formula	case	functional	remark	result
amorphous GeS2	reaction Ge-S + H2 → Ge-H + H-S of one molecule with one Ge-S bond, at one 2.33 Å bond picked for a low transition state, with the attacked Ge bonded to 4 S, and the leaving S to 3 Ge at angles of 76° and 81° to the bond, before the molecule comes	r2SCAN+rVV10	a learned potential made the glass	atoms-in-molecules (AIM) charge on the Ge undergoing attack 1.39 e; Bader charge on the leaving S atom -0.70 e
glassy GeSe	reaction Ge-Se + CH3OH → Ge-OCH3 + H-Se of one molecule with one Ge-Se bond, at one 2.41 Å bond picked for a low transition state and for a low product, with the attacked Ge bonded to 1 Se and 3 Ge, and the leaving Se to 2 Ge at an angle of 113° to the bond, with the molecule beside it, before it reacts	r2SCAN+rVV10	a learned potential made the glass	atoms-in-molecules (AIM) charge on the Ge undergoing attack 0.29 e; Bader charge on the leaving Se atom -0.62 e; net atomic charge of the molecule's O from Bader analysis -1.20 e; Bader charge on the transferred H atom 0.60 e
amorphous GeSe2	reaction Ge-Se + HBr → Ge-Br + H-Se of one molecule with one Ge-Se bond, at one 2.51 Å bond picked as typical, with the attacked Ge bonded to 3 Se and 1 Ge, and the leaving Se to 3 Ge at angles of 105° and 111° to the bond, with the molecule beside it, before it reacts	r2SCAN+rVV10	a learned potential made the glass	atoms-in-molecules (AIM) charge on the Ge undergoing attack 0.74 e; Bader charge on the leaving Se atom -0.52 e; net atomic charge of the molecule's Br from Bader analysis -0.28 e; Bader charge on the transferred H atom 0.19 e